compound  space group  case  theory  remark  result
Co (cobalt)  Fm-3m, cubic  -  RPBE on rescaled PBEsol geometries  not checked against measurements  bulk ballistic conductance per unit area along [10-1] at room temperature 1.59 ×10¹⁵ S/m²
NiSi₂ (nickel disilicide)  Fm-3m, cubic  -  r2SCAN meta-GGA  not checked against measurements  bulk ballistic conductance per unit area along [1-10] at room temperature 0.551 ×10¹⁵ S/m²
RhAl (rhodium aluminide)  Pm-3m, cubic  -  RPBE on rescaled r2SCAN geometries  not checked against measurements  bulk ballistic conductance per unit area along [10-1] at room temperature 0.420 ×10¹⁵ S/m²
Ir (iridium)  Fm-3m, cubic  -  r2SCAN meta-GGA  not checked against measurements  bulk ballistic conductance per unit area along [10-1] at room temperature 2.01 ×10¹⁵ S/m²
PtAl  P213  -  PBEsol + non-self-consistent spin-orbit coupling on rescaled r2SCAN geometries  not checked against measurements  bulk ballistic conductance per unit area along [1-21] at room temperature 0.201 ×10¹⁵ S/m²
Al3Sc  Pm-3m  -  RPBE on rescaled r2SCAN geometries  not checked against measurements  bulk ballistic conductance per unit area along [100] at room temperature 0.574 ×10¹⁵ S/m²
Os  P63/mmc  -  PBEsol on rescaled r2SCAN geometries  not checked against measurements  bulk ballistic conductance per unit area along [10-10] at room temperature 1.14 ×10¹⁵ S/m²
NiAl  Pm-3m  -  RPBE on rescaled r2SCAN geometries  not checked against measurements  bulk ballistic conductance per unit area along [001] at room temperature 0.966 ×10¹⁵ S/m²
Mo₃Al  Pm-3n, cubic  -  r2SCAN meta-GGA  not checked against measurements  bulk ballistic conductance per unit area along [001] at room temperature 0.575 ×10¹⁵ S/m²
Al₃Ti (titanium trialuminide)  I4/mmm, tetragonal  D0₂₂ phase  PBEsol on rescaled r2SCAN geometries  not checked against measurements  bulk ballistic conductance per unit area along [110] at room temperature 0.490 ×10¹⁵ S/m²
Al (aluminum)  Fm-3m, cubic  -  PBEsol on rescaled r2SCAN geometries  not checked against measurements  bulk ballistic conductance per unit area along [011] at room temperature 1.46 ×10¹⁵ S/m²
Cu  Fm-3m  -  PBEsol on rescaled r2SCAN geometries  not checked against measurements  bulk ballistic conductance per unit area along [10-1] at room temperature 1.18 ×10¹⁵ S/m²